Simulation summary

compound	symmetry	system	method	remark	result
Sn2Zn3S3Se2	R3m	-	DFT-r2SCAN	-	density of states within about 0.2 eV of the Fermi energy 0.114 states/eV per atom
Pt6Al8Si	R-3	-	PET-MAD-S 1.6 (machine-learned potential)	-	lowest optical-branch frequency at the BZ center (negative for an imaginary mode) 85.35 cm⁻¹
InYAl2N4	P3m1	-	HSE03	-	calculated lowest direct band-gap energy E_dir 2.207 eV
ZnAt2	I-42d	-	DFT (LDA)	doubtful: it relaxed to a cell whose proportions differ from the given one's by over 8%	heat of formation -0.57 eV atom⁻¹
Ba2MgB2O6	R-3m	-	DFT-HSE06	-	calculated band gap 6.64 eV
Sc2SeTe2	R3m	+2.4% biaxial strain in the (0001) plane	r2SCAN+rVV10	-	a-axis length 4.127 Å; unit cell dimension c 58.77 Å; theoretical density 4.875 g/cc; average distance from each atom to its closest neighbor 2.832 Å; shortest bond length from Se to its first coordination sphere 2.653 Å; distance from Se to its farthest first-shell neighbor 2.915 Å
Na2BePbP2	P3m1	biaxial ε_∥ = -3%, (0001) plane	B1WC	-	calculated lowest direct band-gap energy E_dir 1.015 eV; total energy per atom referenced to zero strain 18.70 meV per atom; average in-plane stress (σ_xx + σ_yy)/2 (tensile > 0) -4.742 GPa
PbRhF6	R-3	-	SevenNet-l3i5 (machine-learned potential)	-	volume per atom 16.6 Å3/atom